First-principles data

Formula & Space group & Case & Functional & Remark & Result \\
\hline
Ga5AlPSb5 & P1 & neutral Li interstitial, 24-atom cell, from the pure elements & PBEsol & doubtful & formation energy E$_f$ -0.38 eV \\
europium diselenide & #71 & - & PBEsol+SOC & - & DOS near E$_F$ (about ±0.4 eV) 1.562 states/eV per atom; largest local spin magnetic moment μ$_{spin}$ 6.243 μ_B; maximum on-site orbital magnetic moment (absolute value) 0.604 μ_B \\
K$_6$O$_2$Se & #162 & - & vdW-DF2 & - & electron effective mass m* 0.32 mₑ \\
Tl$_2$MnSnTe$_4$ & #121 & - & optB88-vdW & not the ground state; doubtful: it includes the strain energy of another functional's geometry & formation energy per atom -0.22 eV atom⁻¹ \\
Sc$_6$CuTe$_2$ & #189 & neutral point defect Cu$_{\mathrm{Te}}$, 27-atom cell, from the pure elements & HSE06 & doubtful: it includes the strain energy of another functional's geometry & formation energy E$_f$ 3.16 eV \\
Ta$_2$NbMoSe$_8$ & #44 & neutral point defect Ta$_{\mathrm{i}}$, 24-atom cell & HSE06 & doubtful: the cells may differ in a second way, such as a distortion that only some of them made, so their differences needn't come from the stated change & DOS near E$_F$ (about ±0.4 eV) 0.307 states/eV per atom \\
Y$_4$AgZn(110) surface & #123 & 5.0 Å film & r²SCAN+D3(BJ)-ATM & - & DOS near E$_F$ (about ±0.2 eV) 1.089 states/eV per atom \\
LaPdZnGe2 & I-4m2 & - & rev-vdW-DF2 & - & DOS near E$_F$ (about ±0.4 eV) 0.267 states/eV per atom \\
Hf$_4$NbS$_{10}$ & #12 & point defect Sb$_{\mathrm{S}}$ (site 3 of 5), 1 in 30 & r²SCAN+D3(BJ) & doubtful: the cells may differ in a second way, such as a distortion that only some of them made, so their differences needn't come from the stated change & DOS near E$_F$ (about ±0.4 eV) 0.149 states/eV per atom \\
BaZn(10-10) surface & #194 & 12.0 Å film & HSE06 & doubtful: it includes the strain energy of another functional's geometry & surface energy 0.53 J/m2 \\
famatinite-type Cu$_3$SbSe$_4$ & - & point defect Zr$_{\mathrm{Sb}}$, 1 in 4 & PBEsol & - & DOS near E$_F$ (about ±0.4 eV) 0.419 states/eV per atom \\
HfZrMo$_4$O$_{16}$ & #5 & - & HSE06 & - & V/N 13.0 Å^3/atom \\